bilayer of ZrSSe (Se-Zr-S from the bottom) on SnS2 in AbC CaB stacking, stacking listed bottom to top, anions in uppercase, layers strained to a common in-plane lattice constant by HSE06-D3(BJ) on r²SCAN+rVV10 geometries (remark: not checked against measurements; sensitive to the layer spacing, which this method didn't relax) => E_rel (reference: AbC AbC stacking) 130.32 meV per unit cell